| compound | method | Hirshfeld charge on the Zr in the first product [e] | C-Cl distance (new bond in the second product) [Å] | C-Cl Mayer bond order (new bond in the second product) | Hirshfeld charge on the C in the second product [e] |
|---|---|---|---|---|---|
| gas-phase abstraction reaction of ZrCl₄ with CH₃ to give ZrCl₃ and CH₃Cl | ωB97X-D3(BJ) | 0.58 | 1.77 | 0.97 | -0.08 |